Simulation summary

r2SCAN predicts that MoRe4Ni3 (space group Amm2) has a volume per atom of 13 Å^3/atom.